{"formula": "CrRh3", "case": "(100) thin film, about 8 Å thick", "xc": "PBEsol", "work function φ [eV]": 4.96}
{"formula": "Ta2VRu5(100) slab", "sg": "#55", "case": "5.3 Å film", "xc": "r²SCAN+SOC", "work function φ [eV]": 4.22}
{"formula": "Ta2NbC3(10-10) slab", "sg": "#164", "case": "10.9 Å film", "xc": "PBEsol", "work function φ [eV]": 4.25}
{"formula": "Mg5Sb", "sg": "Cmmm", "case": "(100) surface, 8.9 Å film", "xc": "r²SCAN+D3(BJ)", "work function φ [eV]": 3.79}
{"formula": "Cu8P", "sg": "I4/mmm", "case": "(100) surface, 15.1 Å film", "xc": "r²SCAN+D3(BJ)", "work function φ [eV]": 4.26}
{"formula": "Hf2TaC2N", "sg": "P3m1", "case": "(11-20) surface, 4.8 Å film", "xc": "optB88-vdW", "work function φ [eV]": 4.08}
{"formula": "ScPtSn", "case": "(10-10) thin film, about 8 Å thick", "xc": "vdW-DF-cx", "work function φ [eV]": 4.81}
{"formula": "NaCd4As3(11-20) slab", "sg": "#166", "case": "11.1 Å film", "xc": "LDA", "work function φ [eV]": 4.59}
{"formula": "V3Mo", "case": "(100) thin film, about 9 Å thick ({100} on the underlying cubic axes)", "xc": "r2SCAN", "work function φ [eV]": 3.91}
{"formula": "MgHfBi(100) slab", "sg": "#129", "case": "4.3 Å film", "xc": "r²SCAN+SOC", "work function φ [eV]": 3.81}
{"formula": "Sr2Mg6Sn3(10-10) slab", "sg": "#189", "case": "7.5 Å film", "xc": "PBEsol", "work function φ [eV]": 3.53}
{"formula": "CuP4", "sg": "P21/c", "case": "(010) surface, 9.7 Å film", "xc": "HISS", "work function φ [eV]": 5.41}
{"formula": "Ta4Ir(110) slab", "sg": "#87", "case": "10.1 Å film", "xc": "HLE17", "work function φ [eV]": 4.19}
{"formula": "TiAl5(100) slab", "sg": "#12", "case": "11.7 Å film", "xc": "HSE06", "work function φ [eV]": 4.00}
{"formula": "InSbSe3", "case": "mercury-on-indium substitution (Hg_In) in a sheet, 1 in 4", "xc": "r2SCAN", "remark": "doubtful", "work function φ [eV]": 5.51}
{"formula": "Hf2Au3(110) slab", "sg": "#139", "case": "4.9 Å film", "xc": "PBEsol", "work function φ [eV]": 4.37}
{"formula": "CdSb2(0001) slab", "sg": "#164", "case": "16.4 Å film", "xc": "r2SCAN", "work function φ [eV]": 5.15}
{"formula": "V3Co7(100) slab", "sg": "#12", "case": "6.2 Å film", "xc": "PBEsol+SOC", "remark": "doubtful", "work function φ [eV]": 4.01}
{"formula": "Li2PtAl(110) slab", "sg": "#216", "case": "12.7 Å film", "xc": "LDA", "work function φ [eV]": 4.09}
{"formula": "Co2Sn3(0001) slab", "sg": "#194", "case": "6.3 Å film", "xc": "optB88-vdW", "work function φ [eV]": 4.10}
{"formula": "Rh2Pt(0001) slab", "sg": "#164", "case": "19.9 Å film", "xc": "TM", "work function φ [eV]": 5.30}
{"formula": "ordered YTe0.5S0.5(11-20) slab", "sg": "#160", "case": "5.9 Å film", "xc": "PBEsol", "work function φ [eV]": 3.25}
{"formula": "Au4Cu(110) slab", "sg": "#139", "case": "8.1 Å film", "xc": "r2SCAN", "work function φ [eV]": 4.99}
{"formula": "Sc3Ru2Au(110) slab", "sg": "#123", "case": "9.2 Å film", "xc": "r²SCAN+SOC", "work function φ [eV]": 4.03}